Simulation summary

At the DFT (r2SCAN) level, Sr2Pd4GaSn3 (space group No. 115) shows an absorption cross section per unit volume of a small sphere in water from 400 to 700 nm of 39 μm²/μm³ and an absorption cross section per unit volume of a small sphere in water from 700 to 1350 nm of 4.3 μm²/μm³.
At the DFT (r2SCAN) level, La2ZrIr4Ga3 (space group No. 115) shows an average QTAIM charge of La of 1.62 e, an average QTAIM charge of Zr of 1.57 e, an average QTAIM charge of Ir of -1.42 e and an average QTAIM charge of Ga of 0.29 e.
According to r2SCAN+rVV10, Rb2PbSnCl6 (space group No. 14) has an EFG tensor eigenvalue V_zz for Sn of 1.02 ×10²¹ V/m² and a Sn-site field-gradient asymmetry parameter of 0.75.
According to r2SCAN+rVV10, (NH4)2Zn(H2P2O7)2·2H2O (space group No. 2) has a single-crystal elastic constant C24 of 2.1 GPa, a single-crystal elastic constant C25 of 7.1 GPa, a single-crystal elastic constant C26 of 1.7 GPa, a single-crystal elastic constant C34 of 4.5 GPa, a single-crystal elastic constant C35 of 9.1 GPa and a single-crystal elastic constant C36 of 2.9 GPa.
At the DFT (r2SCAN) level, Ba3MgRhO6 (space group R-3c) shows a conduction-band effective mass parallel to the ab plane of 6.2 mₑ and an effective electron mass in the c direction of 4.4 mₑ.
At the DFT (r2SCAN) level, HfZr2NbN4 (space group No. 10) shows a reflectivity at 450 nm of 74 %, a reflectivity at 550 nm of 85 %, a reflectivity at 633 nm of 87 % and a reflectivity at 650 nm of 88 %.
According to DFT (r2SCAN), Ti4ZnSn (space group No. 12) has an atomic volume of 17 Å³ per atom.
According to DFT (r2SCAN), AgZnF6 (space group No. 163) has an average QTAIM charge of Ag of 1.79 e, an average QTAIM charge of Zn of 1.63 e and an average QTAIM charge of F of -0.57 e.
At the DFT (r2SCAN) level, Mg5NiPd4 (space group P4/mmm) shows a magnetic moment per atom of 0.0 Bohr magnetons per atom.
According to r2SCAN+U, K2Ni(SeO4)2·6H2O (space group No. 14) has a selenium 4p occupation number per atom of 1.4, a Se 4p-band center vs. VBM (occupied states) of -5.28 eV, an oxygen 2p occupation number per atom of 5.0 and an O 2p-band center vs. VBM (occupied states) of -2.99 eV.
At the DFT (r2SCAN) level, Mg2NiIn8 (space group P4/mmm) shows a mean atoms-in-molecules (AIM) basin volume for Mg of 8.2 Å^3, a mean atoms-in-molecules (AIM) basin volume for Ni of 16.0 Å^3 and a mean atoms-in-molecules (AIM) basin volume for In of 27.3 Å^3.
At the DFT (r2SCAN) level, V3CrMn4 (space group P4/mmm) shows a DOS at the Fermi level of 0.47 per eV per atom.